DFT results

bimolecular gas-phase abstraction step SiH3 + IrCl(CO)3 → SiH3Cl + Ir(CO)3 | ωB97X-D3(BJ) | ΔS_rxn at 298 K and 1 bar: 8.4 J/(mol K) | ZPE contribution to the enthalpy of reaction: 6.2 kJ mol⁻¹
gas-phase reaction Zr(OH)F3 + H2O → Zr(OH)2F2 + HF | ωB97X-D3(BJ) | ΔS_rxn at 298 K and 1 bar: 3.0 J/(mol K) | ZPE contribution to the enthalpy of reaction: -4.4 kJ mol⁻¹
reaction of SiI(CH3)2(N(CH3)2) with HI in the gas phase to give SiI2(CH3)(N(CH3)2) and CH4 | ωB97X-D3(BJ) | ΔS_rxn at 298 K and 1 bar: -2.1 J/(mol K) | ZPE contribution to the enthalpy of reaction: 8.8 kJ mol⁻¹
gas-phase reaction Ti(CF3)(OMe)3 → Ti(OMe)3 + CF3 | PBE0-D3(BJ) | entropy of reaction at 298 K and 1 bar: 192 J/(mol K)
gas-phase Cp protonolysis CpRh(CH2=CHCH=CH2) + CH3SH → Rh(CH2CHCHCH2)(CH3S) + CpH | ωB97X-D3(BJ) | ΔS_rxn at 298 K and 1 bar: 12.1 J/(mol K) | ZPE contribution to the enthalpy of reaction: 1.8 kJ mol⁻¹
the gas-phase protolysis Rh(Me-amd)(CO)2 + HCOOH → Rh(HCOO)(CO)2 + HMe-amd, HMe-amd: N,N'-dimethylacetamidine, Me-amd: N,N'-dimethylacetamidinate | ωB97X-D3(BJ) | ΔS_rxn at 298 K and 1 bar: 8.1 J/(mol K)
the gas-phase abstraction NbH3Cp2 + O → NbH2Cp2 + OH | ωB97X-D3(BJ) | ΔS_rxn at 298 K and 1 bar: 31.7 J/(mol K) | ZPE contribution to the enthalpy of reaction: -3.9 kJ mol⁻¹
gas-phase abstraction MoH2(EtCp)2 + CH3 → MoH2(cyclo[C(CHCH3)CHCHCHCH])(EtCp) + CH4 | ωB97X-D3(BJ) | ΔS_rxn at 298 K and 1 bar: 1.6 J/(mol K) | ZPE contribution to the enthalpy of reaction: 1.9 kJ mol⁻¹
gas-phase abstraction pathway from Si(CH3)4 + O to Si(CH2)(CH3)3 + OH | ωB97X-D3(BJ) | ΔS_rxn at 298 K and 1 bar: 55.4 J/(mol K) | ZPE contribution to the enthalpy of reaction: -14.2 kJ mol⁻¹
gas-phase oxidative addition MoHCp(CO)2 + HCl → MoH2CpCl(CO)2 | ωB97X-D3(BJ) | ΔS_rxn at 298 K and 1 bar: -145.7 J/(mol K) | ZPE contribution to the enthalpy of reaction: 9.0 kJ mol⁻¹
gas-phase ligand exchange Cu(P(CH3)3)(acac) + SiH3N(CH3)2 → Cu(N(CH3)2)(P(CH3)3) + SiH3OC(CH3)(CHC(CH3)(O)), acac: acetylacetonate | ωB97X-D3(BJ) | ΔS_rxn at 298 K and 1 bar: 5.5 J/(mol K) | ZPE contribution to the enthalpy of reaction: -0.2 kJ mol⁻¹
gas-phase ligand exchange Ru(Me-amd)2(CO)2 + Al(CH3)3 → Ru(Me-amd)(CH3)(CO)2 + Al(Me-amd)(CH3)2, Me-amd: N,N'-dimethylacetamidinate | ωB97X-D3(BJ) (ωB97X-V for some structures) | ΔS_rxn at 298 K and 1 bar: 0.9 J/(mol K)
gas-phase ligand exchange Cu(dmap)2 + SiH2I2 → Cu(dmap)I + SiH2IOCH(CH2N(CH3)2)(CH3), dmap: 1-dimethylamino-2-propoxide | ωB97X-D3(BJ) | ΔS_rxn at 298 K and 1 bar: 23.4 J/(mol K) | ZPE contribution to the enthalpy of reaction: 6.1 kJ mol⁻¹
the gas-phase ligand exchange Mo(CH2CHCH2)Cp(CO)2 + Al(C2H5)3 → Mo(C2H5)Cp(CO)2 + Al(CH2CHCH2)(C2H5)2 | ωB97X-D3(BJ) | ΔS_rxn at 298 K and 1 bar: 5.1 J/(mol K) | ZPE contribution to the enthalpy of reaction: -1.2 kJ mol⁻¹
gas-phase reaction Ru(C2H5)Cp(CO) + Si(NH2)(OSiH3)3 → RuH(NHSi(OSiH3)3)(C2H5)Cp(CO), second reactant: a molecular model of an amino group on oxide; surface modeled: silicon oxynitride | ωB97X-D3(BJ) (remark: a species has a lower, rearranged form) | ΔS_rxn at 298 K and 1 bar: -211.7 J/(mol K) | ZPE contribution to the enthalpy of reaction: 4.7 kJ mol⁻¹
gas-phase reaction RhF6 + CH3SH → Rh(CH3S)F5 + HF | ωB97X-D3(BJ) (remark: spin-contaminated; a ground state's spin is unsure; a species has a lower, rearranged form) | ΔS_rxn at 298 K and 1 bar: 1.5 J/(mol K) | ZPE contribution to the enthalpy of reaction: -4.1 kJ mol⁻¹
exchange reaction RhH2Cl(g) + AlH3(g) → RhH3(g) + AlH2Cl(g) | ωB97X-D3(BJ) | ΔS_rxn at 298 K and 1 bar: -0.6 J/(mol K) | ZPE contribution to the enthalpy of reaction: 2.6 kJ mol⁻¹
gas-phase reaction RuCl2(CO)3 + HCOOH → Ru(HCOO)Cl(CO)3 + HCl | ωB97X-D3(BJ) | ΔS_rxn at 298 K and 1 bar: -44.1 J/(mol K) | ZPE contribution to the enthalpy of reaction: -8.4 kJ mol⁻¹
bimolecular gas-phase abstraction step NH2 + B(CH3)3 → NH3 + B(CH2)(CH3)2 | ωB97X-D3(BJ) | ΔS_rxn at 298 K and 1 bar: 5.8 J/(mol K) | ZPE contribution to the enthalpy of reaction: 7.8 kJ mol⁻¹
the gas-phase oxidative addition RhCp(CO) + SiHCl3 → RhH(SiCl3)Cp(CO) | ωB97X-D3(BJ) | ΔS_rxn at 298 K and 1 bar: -183.9 J/(mol K) | ZPE contribution to the enthalpy of reaction: 7.4 kJ mol⁻¹
conversion of Ir(acac)(CO) to IrH(acac)Br(CO) by vapor-phase oxidative addition of HBr, acac: acetylacetonate | ωB97X-D3(BJ) | ΔS_rxn at 298 K and 1 bar: -144.9 J/(mol K) | ZPE contribution to the enthalpy of reaction: 9.0 kJ mol⁻¹
gas-phase oxidative addition Rh(C2H4)(acac) + HBr → RhH(C2H4)(acac)Br, acac: acetylacetonate | ωB97X-D3(BJ) | ΔS_rxn at 298 K and 1 bar: -148.9 J/(mol K) | ZPE contribution to the enthalpy of reaction: 11.7 kJ mol⁻¹
gas-phase reaction Ga(C2H5)(NH2)2 + NH3 → Ga(NH2)3 + C2H6 | ωB97X-D3(BJ) | ΔS_rxn at 298 K and 1 bar: 3.0 J/(mol K) | ZPE contribution to the enthalpy of reaction: 1.7 kJ mol⁻¹
gas-phase formation of Nb(SiH3)F4 and HF from NbF5 and SiH4 by silylation | ωB97X-D3(BJ) | ΔS_rxn at 298 K and 1 bar: 19.2 J/(mol K)